HfMoWC2 (R3m) was studied in r²SCAN, where its density equals 12.66 g/cm³, its mean distance to the nearest neighbour equals 2.153 Å, its lattice constant a equals 3.158 Å and its mean distance from the Mo site to its 6 nearest neighbours equals 2.233 Å.